molybdenite (MoS2) (space group P63/mmc, no. 194), ruthenium substituting for molybdenum (Ru_Mo)
functional: HSE06
classical activation energy for non-radiative electron capture by a centre of charge +1: 0.85 eV
vertical emission energy for radiative electron capture by the +1 state: 0.83 eV

α-quartz GeO2 (space group P3121), Mo on Ge's site
functional: HSE06
classical activation energy for non-radiative electron capture by a centre of charge +2: 0.67 eV
vertical emission energy for radiative electron capture by the +2 state: 1.77 eV